Sn₂PbBaO₆ (#123) was studied in DFT (PBEsol), where its average electron effective mass equals 0.22 m_0.
Within PBE+D3(BJ), Na₄SiGeO₆ (#8) (P = 9 GPa) is found to have a calculated E_g^dir of 4.068 eV.